| Crystal | Space group | System | Method | Mean distance to the nearest neighbour [Å] | Mean distance from the Pt site to its 12 nearest neighbours [Å] |
|---|---|---|---|---|---|
| trigonal FePtPd2 | P3m1 | on the lattice of FeCoPd2 | DFT-PBEsol | 2.545 | 2.649 |